DFT results

| formula | space group | case | functional | electron affinity (EA) [eV] | experimental value |
|---|---|---|---|---|---|
| monoclinic ordered PbS0.8Te0.2(010) surface | C2/m | film 6.5 angstroms in thickness | DFT-PBE | 4.26 | - |
| GaAl2As3 | Imm2 | (100) surface, 4.1 Å film | HSE06@PBE | 3.36 | - |
| romarchite (SnO) | - | nanosheet, 4 ML | vdW-DF-C09 | 3.88 | SnO (P4/nmm): electron affinity = 3.8 eV (printed film about 4 nm thick, UPS) |
| chalcopyrite CaGeN2(110) surface | - | film 5.7 angstroms in thickness | DFT-PBEsol | 2.64 | - |